* ordered Hf0.5Zr0.5O2 (Pc), pair made of Ga incorporated on the Hf sublattice and an O vacancy defect (Ga_Hf–v_O), polar orthorhombic phase, Hf and Zr in alternate (001) planes, charge +2, spin 1/2, on the O site with 2 Hf and 1 Zr at a mean 2.11 Å, about C1 symmetry, nucleus: O with 1 Ga at 1.93 Å and 2 Zr at 2.12 to 2.25 Å, 2.64 Å from the atom with the most spin: HSE principal component of A(¹⁷O) with the smallest absolute value -0.14 MHz, principal component of A(¹⁷O) with the second-largest magnitude -0.63 MHz, ¹⁷O principal hyperfine coupling constant (largest in magnitude) -21.6 MHz, core-polarization contribution to the ¹⁷O isotropic hyperfine coupling constant 5.66 MHz
* ZrSiO4 (I41/amd), vacancy of O, charge +1, spin 1/2, about Cs symmetry, nucleus: O with 1 Si at 1.66 Å and 2 Zr at 2.16 to 2.27 Å, 3.92 Å from the atom with the most spin: HSE (remark: this charge is never the stable one) principal component of A(¹⁷O) with the smallest absolute value -4.42 MHz, principal component of A(¹⁷O) with the second-largest magnitude -4.62 MHz, ¹⁷O principal hyperfine coupling constant (largest in magnitude) -8.78 MHz, core-polarization contribution to the ¹⁷O isotropic hyperfine coupling constant 0.63 MHz
* MgO, pair made of Al incorporated on the Mg sublattice and a Mg vacancy defect (Al_Mg–v_Mg), charge 0, spin 1/2, about Cs symmetry, nucleus: O with 5 Mg at 2.14 to 2.22 Å, with the most spin: HSE (remark: HSE06, which gave the structure, may spread the hole too far; its structure isn't quite that of the measured centre) principal component of A(¹⁷O) with the smallest absolute value 68.9 MHz, principal component of A(¹⁷O) with the second-largest magnitude 68.9 MHz, ¹⁷O principal hyperfine coupling constant (largest in magnitude) -280 MHz, core-polarization contribution to the ¹⁷O isotropic hyperfine coupling constant 97.6 MHz
* beta-Ga2O3 (C2/m), Be on Ga's site next to Ge on Ga's site, charge +1, spin 1/2, on the Ga site with 4 O at a mean 1.84 Å and the Ga site with 4 O at a mean 1.84 Å, about C1 symmetry, nucleus: O with 1 Be at 1.90 Å and 2 Ga at 2.09 to 2.12 Å, with the most spin: HSE principal component of A(¹⁷O) with the smallest absolute value 80.1 MHz, principal component of A(¹⁷O) with the second-largest magnitude 81.1 MHz, ¹⁷O principal hyperfine coupling constant (largest in magnitude) -320 MHz, core-polarization contribution to the ¹⁷O isotropic hyperfine coupling constant 115 MHz
* monoclinic ZrO2 (P21/c), Rh on Zr's site, charge 0, spin 1/2, about C1 symmetry, nucleus: O with 1 Rh at 1.90 Å and 2 Zr at 2.10 to 2.19 Å, 1.9 Å from the atom with the most spin: HSE principal component of A(¹⁷O) with the smallest absolute value 9.62 MHz, principal component of A(¹⁷O) with the second-largest magnitude 12.0 MHz, ¹⁷O principal hyperfine coupling constant (largest in magnitude) -57.7 MHz, core-polarization contribution to the ¹⁷O isotropic hyperfine coupling constant 17.7 MHz
* monoclinic HfO2 (P21/c), vanadium incorporated on the Hf sublattice, charge +2, spin 1/2, about C1 symmetry, nucleus: O with 3 Hf at 2.14 to 2.20 Å and 1 O at 2.44 Å, with the most spin: HSE (remark: a lower, rearranged state exists) principal component of A(¹⁷O) with the smallest absolute value 67.3 MHz, principal component of A(¹⁷O) with the second-largest magnitude 68.1 MHz, ¹⁷O principal hyperfine coupling constant (largest in magnitude) -284 MHz, core-polarization contribution to the ¹⁷O isotropic hyperfine coupling constant 100 MHz
* alpha-Al2O3 (R-3c), Pb on Al's site, charge 0, spin 1/2, about C3 symmetry, nucleus: O with 3 Al at 1.81 to 1.94 Å and 1 Pb at 2.10 Å, 2.1 Å from the atom with the most spin, mean of 3 alike: HSE principal component of A(¹⁷O) with the smallest absolute value -64.7 MHz, principal component of A(¹⁷O) with the second-largest magnitude -64.8 MHz, ¹⁷O principal hyperfine coupling constant (largest in magnitude) -148 MHz, core-polarization contribution to the ¹⁷O isotropic hyperfine coupling constant 22.2 MHz
* zircon-type HfO4Si, pair made of Ti incorporated on the Hf sublattice and a H interstitial (Ti_Hf–H_i), charge 0, spin 1/2, about C1 symmetry, nucleus: O with 1 Si at 1.61 Å, 1 Ti at 2.09 Å and 1 Hf at 2.21 Å, 2.09 Å from the atom with the most spin: HSE principal component of A(¹⁷O) with the smallest absolute value 0.22 MHz, principal component of A(¹⁷O) with the second-largest magnitude 6.57 MHz, ¹⁷O principal hyperfine coupling constant (largest in magnitude) 7.49 MHz, core-polarization contribution to the ¹⁷O isotropic hyperfine coupling constant 1.02 MHz
* rutile GeO2 (P42/mnm), As on Ge's site next to a vacancy of O, charge 0, spin 1/2, about Cs symmetry, nucleus: O with 1 As at 1.90 Å and 2 Ge at 1.90 to 1.95 Å, 4.38 Å from the atom with the most spin: HSE (remark: this charge is never the stable one) principal component of A(¹⁷O) with the smallest absolute value -14.1 MHz, principal component of A(¹⁷O) with the second-largest magnitude -14.4 MHz, ¹⁷O principal hyperfine coupling constant (largest in magnitude) -23.4 MHz, core-polarization contribution to the ¹⁷O isotropic hyperfine coupling constant 2.14 MHz
* α-quartz O2Si, pair made of Sn incorporated on the Si sublattice and Zr incorporated on the Si sublattice (Sn_Si–Zr_Si), charge +1, spin 1/2, about C1 symmetry, nucleus: O with 1 Sn at 2.01 Å and 1 Zr at 2.33 Å, with the most spin: HSE principal component of A(¹⁷O) with the smallest absolute value 89.2 MHz, principal component of A(¹⁷O) with the second-largest magnitude 95.3 MHz, ¹⁷O principal hyperfine coupling constant (largest in magnitude) -312 MHz, core-polarization contribution to the ¹⁷O isotropic hyperfine coupling constant 117 MHz
* OZn, pair made of In incorporated on the Zn sublattice and N incorporated on the O sublattice (In_Zn–N_O), charge +1, spin 1/2, about C1 symmetry, nucleus: O with 4 Zn at 1.97 to 1.99 Å, 3.12 Å from the atom with the most spin: HSE principal component of A(¹⁷O) with the smallest absolute value -3.28 MHz, principal component of A(¹⁷O) with the second-largest magnitude -3.32 MHz, ¹⁷O principal hyperfine coupling constant (largest in magnitude) -25.9 MHz, core-polarization contribution to the ¹⁷O isotropic hyperfine coupling constant 6.36 MHz
* rutile O2Ti, Mn incorporated on the Ti sublattice (Mn_Ti), charge -1, spin 2, about D2h symmetry, nucleus: O with 3 Ti at 1.95 Å, 4.55 Å from the atom with the most spin, mean of 2 alike: HSE principal component of A(¹⁷O) with the smallest absolute value 0.02 MHz, principal component of A(¹⁷O) with the second-largest magnitude -0.05 MHz, ¹⁷O principal hyperfine coupling constant (largest in magnitude) -0.57 MHz, core-polarization contribution to the ¹⁷O isotropic hyperfine coupling constant -0.02 MHz
* hexagonal La2O3 (P-3m1), pair made of Ge incorporated on the La sublattice and Ge incorporated on the La sublattice (Ge_La–Ge_La), charge -1, spin 1/2, about C1 symmetry, nucleus: O with 1 Ge at 1.82 Å and 3 La at 2.51 to 2.74 Å, 1.82 Å from the atom with the most spin: HSE (remark: this charge is never the stable one) principal component of A(¹⁷O) with the smallest absolute value -33.4 MHz, principal component of A(¹⁷O) with the second-largest magnitude -33.6 MHz, ¹⁷O principal hyperfine coupling constant (largest in magnitude) -87.4 MHz, core-polarization contribution to the ¹⁷O isotropic hyperfine coupling constant 14.3 MHz
* h-BN, pair made of C incorporated on the N sublattice and O incorporated on the N sublattice (C_N–O_N), at the measured lattice, charge +1, spin 1/2, about Cs symmetry, nucleus: O with 3 B at 1.47 to 1.50 Å, part of the defect, 2.54 Å from the atom with the most spin: HSE principal component of A(¹⁷O) with the smallest absolute value 0.92 MHz, principal component of A(¹⁷O) with the second-largest magnitude -1.79 MHz, ¹⁷O principal hyperfine coupling constant (largest in magnitude) 1.89 MHz, core-polarization contribution to the ¹⁷O isotropic hyperfine coupling constant 0.93 MHz
* cubic O3Y2, pair made of Al incorporated on the Y sublattice and N incorporated on the O sublattice (Al_Y–N_O), charge 0, spin 1/2, on the Y site with 6 O at a mean 2.28 Å, about C1 symmetry, nucleus: O with 1 Al at 1.85 Å and 3 Y at 2.33 to 2.41 Å, 2.9 Å from the atom with the most spin: HSE principal component of A(¹⁷O) with the smallest absolute value -2.24 MHz, principal component of A(¹⁷O) with the second-largest magnitude -2.28 MHz, ¹⁷O principal hyperfine coupling constant (largest in magnitude) -12.1 MHz, core-polarization contribution to the ¹⁷O isotropic hyperfine coupling constant 2.51 MHz
* GaInO4Zn (P2/m), pair made of W incorporated on the In sublattice and a F interstitial (W_In–F_i), Ga and Zn ordered in rows, charge +1, spin 1/2, on the In site with 6 O at a mean 2.19 Å, about Cs symmetry, nucleus: O with 1 W at 2.02 Å, 1 Zn at 2.08 Å and 2 In at 2.23 to 2.24 Å, 2.02 Å from the atom with the most spin, mean of 2 alike: HSE (remark: sensitive to the k-mesh) principal component of A(¹⁷O) with the smallest absolute value 0.04 MHz, principal component of A(¹⁷O) with the second-largest magnitude 0.99 MHz, ¹⁷O principal hyperfine coupling constant (largest in magnitude) -15.6 MHz, core-polarization contribution to the ¹⁷O isotropic hyperfine coupling constant 2.37 MHz
* sinoite (N2OSi2), pair made of B incorporated on the Si sublattice and P incorporated on the Si sublattice (B_Si–P_Si), charge +1, spin 1/2, about C1 symmetry, nucleus: O with 2 Si at 1.61 to 1.65 Å, 2.69 Å from the atom with the most spin: HSE (remark: not fully relaxed) principal component of A(¹⁷O) with the smallest absolute value -7.86 MHz, principal component of A(¹⁷O) with the second-largest magnitude -7.95 MHz, ¹⁷O principal hyperfine coupling constant (largest in magnitude) -20.7 MHz, core-polarization contribution to the ¹⁷O isotropic hyperfine coupling constant 3.13 MHz